Calculated properties

At the r2SCAN level, AlGa3S6 (Cm) shows an average distance between Ga and its 4 nearest neighbours of 2.298 Å and an average distance between Al and its 4 nearest neighbours of 2.271 Å.
At the HSE06 level, Li₂PbGeS₃Se (Cm) shows a calculated widest DOS gap near the Fermi level E_F of 2.776 eV and a calculated E_gap (HOMO-LUMO) of 2.776 eV.
According to BEEF-vdW, a (10-11) film of V7Co6 (about 8 Å thick, with Rh for the outermost Co) (remark: doubtful: the cells may differ in a second way, such as a distortion that only some of them made, so their differences needn't come from the stated change) has a magnetic moment per atom of 0.25 μ_B/atom.
According to PBEsol, a neutral Ti vacancy (14-fold site) in Ti3Co (Cmcm) (24-atom cell) has an average DOS within approximately ±0.4 eV of the Fermi level of 1.320 states/eV per atom.
At the optB88-vdW level, the (11-20) facet of Mg₈ScPt₆ (R-3) (7.7 Å film) shows a calculated VBM–CBM gap of 0.00 eV.
At the r2SCAN level, cadmium incorporated on the indium sublattice in BaAu₂InBi (I-4m2) (1 in 5) shows a substitution energy of 0.15 eV.
According to r2SCAN, copper incorporated on the nickel sublattice in ScPd₂Ni (P4/mmm) (12.5% Cu) has an average DOS within approximately ±0.4 eV of the Fermi level of 0.610 states/eV per atom, a spin polarization P close to the Fermi level of -39.97 % and a maximum site-projected spin moment of 0.391 μB.
According to SCAN+rVV10, Ta₃V₂S₈ (C2/m) has a calculated VBM–CBM gap of 0.00 eV.
At the HSE06 level, a (001)-cut slab of Ba₂CoN₂ (about 13 Å thick (on the ordered crystal's own axes), with P for the outermost N) shows a magnetic moment per atom of 0.60 μ_B/atom.
According to PET-MAD-S 1.6 (machine-learned potential), the neutral lanthanum self-interstitial in La₂Pd₆Sn (P-3) (27-atom cell, from the pure elements) has a formation energy E_f of 2.11 eV.
According to PBEsol, RbKNaSb (P-3m1) has a direction-averaged hole mass m_h (harmonic mean) of 0.687 m0, a shear modulus (VRH average) of 9.24 GPa, a polycrystalline Young's modulus (Hill) of 22.79 GPa, an elastic stiffness constant C11 of 30.14 GPa and an elastic stiffness constant C12 of 9.20 GPa.
At the LDA level, a neutral Mg vacancy in RbKMg2Bi2 (P4mm) (24-atom cell) (remark: doubtful) shows a M_tot per cell of 0.222 μB and a maximum site-projected spin moment of 0.061 μB.
At the PBEsol+DMFT level, magnesium incorporated on the silver sublattice in NaAg₃TiTe₄ (P-43m) (1 in 12) shows a largest local d moment surviving at long times in the paramagnet of 0.644 μB and a maximum instantaneous local moment of a d shell of 1.614 μB.
At the HSE06 level, Fe substituting for P in AgCu2PS4 (Pmn21) (1 in 4) (remark: doubtful: the moment doesn't fit the electron count, so bands are partly filled on this k-mesh) shows a calculated widest DOS gap near the Fermi level E_F of 1.529 eV, a calculated E_gap (HOMO-LUMO) of 0.000 eV, a M_tot per cell of 3.25 μB and a maximum site-projected spin moment of 3.605 μB.
According to PBEsol, ordered ZrIn₀.₅Al₀.₅ (I4/mmm) has a Θ_D (elastic) of 341.6 K.
At the PBEsol level, the (100) facet of Ca₆AgGa₅ (Cmmm) (7.7 Å film) (remark: doubtful: the cells may differ in a second way, such as a distortion that only some of them made, so their differences needn't come from the stated change) shows a work function Φ of 3.41 eV.
At the HSE06 level, a sheet of SiBiTe3 shows a calculated widest DOS gap near the Fermi level E_F of 2.004 eV and a calculated E_gap (HOMO-LUMO) of 2.004 eV.
According to PBEsol, the (100) facet of USiSe (I4/mmm) (3.9 Å film) has a work function Φ of 4.71 eV.
According to HSE06, a free-standing 2D crystal of CoTeBr (C2/m) (5 layers) has a calculated minimum direct band gap of 1.716 eV.
According to SOGGA, the (10-10) facet of Ti₂Co₃Si (P6₃/mmc) (8.3 Å film) (remark: doubtful: it includes the strain energy of another functional's geometry) has a surface energy σ of 3.08 J m⁻².
At the HSE06 level, the (0001) facet of Au₂Bi₃ (P6₃/mmc) (6.7 Å film) (remark: doubtful: it includes the strain energy of another functional's geometry) shows a surface energy σ of 0.47 J m⁻².
At the GAM level, the (11-20) facet of ScZrSnC (P6₃mc) (6.7 Å film) shows an average DOS within approximately ±0.2 eV of the Fermi level of 0.690 states/eV per atom.
According to HSE06, a neutral Ga vacancy (site 3 of 4) in YZr2Ga9 (P4/mmm) (24-atom cell, from the pure elements) (remark: doubtful: it includes the strain energy of another functional's geometry) has a formation energy E_f of 0.75 eV.
According to r2SCAN+SOC, the (100) facet of LaIrSn₃ (I4mm) (11.9 Å film) has an average DOS within approximately ±0.2 eV of the Fermi level of 0.377 states/eV per atom.